Computed values

| Compound | Symmetry | Case | Method | Remark | Result |
|---|---|---|---|---|---|
| tetragonal V2Te | P4/nmm, no. 129 | substitutional S impurity at the Te site, site fraction 1/8 | HSE06+D3(BJ) | - | N(E) within ~0.4 eV of E_F 0.505 states/eV per atom |
| rhombohedral MgYAu4Al2 | R-3m, no. 166 | neutral vacant Al site, 32-atom supercell, referenced to the pure elements | PET-MAD-S 1.6 (machine-learned potential) | - | ΔE_f 1.44 eV |
| monoclinic Zn3SSe2 | Cm, no. 8 | neutral vacant Se site (site 4 of 4), 36-atom supercell, referenced to the pure elements | r²SCAN | - | ΔE_f 3.76 eV |
| tetragonal Ti3TaIn2 | P4/mmm, no. 123 | substitutional vanadium impurity at the Ta site, site fraction 1/4 | r2SCAN+SOC | - | N(E) within ~0.4 eV of E_F 0.808 states/eV per atom |
| Ge7Si4C | Cm | neutral Si-on-Ge antisite (site 5 of 7), 36-atom cell | GFN1-xTB (tight binding) | - | N(E) within ~0.4 eV of E_F 0.124 states/eV per atom |
| hexagonal ZrAu3Al2 | P63/mmc, no. 194 | - | LDA | - | N(E) within ~0.4 eV of E_F 0.426 states/eV per atom |
| trigonal Ni2Cu7(10-10) slab | P-31m, no. 162 | slab thickness = 7.5 Å | EAM (force field) | - | γ_surf 2.43 J/m^2 |
| PdAuAg | - | thin (100)-oriented layer, ~9 Å thick, indexed on the ordered crystal's axes, outermost Ag replaced by Mg | HSE06 | - | electron work function 4.42 eV |
| tetragonal Ca2RhPd3Ge4 | P-4m2, no. 115 | neutral vacant Pd site (4-fold site), 40 atoms per supercell | HSE06 | - | N(E) within ~0.4 eV of E_F 0.334 states/eV per atom |
| V2TiO5 | Cmcm | (010) surface, 9.6 Å film | HSE06 | - | net spin moment 0.50 μB/atom |
| monoclinic La3Pd4 | P21/m, no. 11 | neutral vacant Pd site (next to 6 La and 3 Pd), 28-site supercell, μ_La at the La-rich limit | r2SCAN+rVV10 | - | ΔE_f 0.17 eV |
| orthorhombic Ca2CdBi2(100) slab | Cmc21, no. 36 | slab thickness = 9.5 Å | PBEsol | - | mean nearest-neighbour (NN) spacing 2.991 Å; slab thickness d between the centres of the outermost atoms 7.737 Å; smallest interatomic separation 2.869 Å |
| TlInSe | C2/m | (100) surface, 10.8 Å film | LDA | - | E_vac − E_VBM 3.67 eV |
| MoNbSe4 | Pmma | - | r2SCAN+D3(BJ) | - | E_f -0.86 eV atom⁻¹ |
| beta-HgS | F-43m, no. 216 | substitutional Na impurity at the Hg site, site fraction 1/16 | vdW-DF3-opt2 | doubtful: it includes the strain energy of another functional's geometry | ΔE_sub -0.88 eV |
| hexagonal Mn3Sn(10-10) slab | P63/mmc, no. 194 | slab thickness = 9.3 Å | HSE06 | doubtful | electron work function 4.42 eV |
| monoclinic ordered Hg0.2Zn0.8S0.6Te0.4 | Cm, no. 8 | - | Stillinger-Weber (force field) | - | lowest zone-center optical phonon frequency (negative if imaginary) 59.18 1/cm |
| hexagonal NbMo3Se8 | P-6m2, no. 187 | neutral vacant Mo site (site 1 of 2), 36-atom supercell, referenced to the pure elements | r2SCAN+D3(BJ) | - | ΔE_f 5.76 eV |
| ZrTaSi | - | thin (001)-oriented layer, ~7 Å thick, indexed on the ordered crystal's axes, outermost Zr replaced by Ti | mBEEF | - | electron work function 3.95 eV |
| orthorhombic Ca2MgPAs(110) slab | Cmc21, no. 36 | slab thickness = 12.2 Å | PET-MAD-S 1.6+D3(BJ) (machine-learned potential) | - | γ_surf 1.35 J/m^2 |
| hexagonal Y2SnN | P63/mmc, no. 194 | - | HSE06 | - | N(E) within ~0.4 eV of E_F 0.287 states/eV per atom |
| Ti5PtZn2 | I4/mmm | (100) surface, 9.5 Å film | HISS | - | N(E) within ~0.2 eV of E_F 0.810 states/eV per atom |
| rhombohedral La5Y3S8 | R-3m, no. 166 | substitutional Ba impurity at the La site (site 1 of 3), site fraction 1/10 | PBEsol | - | ΔE_sub 0.84 eV |
| Ag2HgSiOTe2Se | Cm | - | r²SCAN | - | mean atomic volume 27.0 Å³ per atom |
| trigonal Ni3Au2CuSn6 | P-3m1, no. 164 | neutral vacant Au site, 36 atoms per supercell | r²SCAN | - | average outward movement of the atoms coordinating the defect site -0.084 Å; maximum host-atom displacement 0.115 Å |
| orthorhombic BaAg2HfSe4(001) slab | I222, no. 23 | slab thickness = 4.2 Å | HSE06 | - | E_vac − E_VBM 6.19 eV |
| monoclinic YScFe2CGe2 | Cm, no. 8 | - | r²SCAN | - | E_f -0.52 eV atom⁻¹ |
| trigonal Al6P2As3Sb | P3m1, no. 156 | substitutional S impurity at the As site (site 3 of 3), site fraction 1/9 | r²SCAN | - | ΔE_sub 0.51 eV |
| monoclinic ordered CdS0.6Te0.4 | Cm, no. 8 | substitutional Cl impurity at the S site (site 3 of 3), site fraction 1/9 | r²SCAN | - | cell parameter a 14.51 Å; b-axis lattice constant 4.407 Å; unit-cell parameter c 10.71 Å; mean distance between the dopant and its 4 nearest neighbours 2.827 Å; per-atom volume change ΔV/V_0 2.161 % |
| Cs2LiMnH6 | P-3 | - | r²SCAN | - | largest on-site spin moment 2.084 μ_B |
| orthorhombic CaPd2Sn | Pmmn, no. 59 | neutral Pd-on-Sn antisite, 32-atom supercell, referenced to the pure elements | PET-OMat-S (machine-learned potential) | - | ΔE_f 1.13 eV |
| trigonal NbSn3S8 | P3m1, no. 156 | substitutional Sb impurity at the S site (site 3 of 8), site fraction 1/24 | r2SCAN+D3(BJ) | - | cell parameter a 3.604 Å; unit-cell parameter c 24.15 Å; mean distance between the dopant and its 3 nearest neighbours 2.872 Å; per-atom volume change ΔV/V_0 1.853 % |